First-principles data

O-vacancy complex with 2 N in place of 2 neighboring O, near the interface between amorphous HfO<sub>2</sub> and the amorphous In<sub>3</sub>GaZn<sub>2</sub>O<sub>8</sub> beneath it, 0.1 Å from interface 1 on the amorphous HfO<sub>2</sub> side | r2SCAN (remark: one site in one model; one charge is only metastable; the glass itself may hold the carrier; involves a charge at which two N have bonded as N2 or its anion; the defect moves or rebonds away from this site; the same calculation in HSE06 missed its lab check) | +6/+5 CTL referenced to the VBM of amorphous In<sub>3</sub>GaZn<sub>2</sub>O<sub>8</sub> -0.09 eV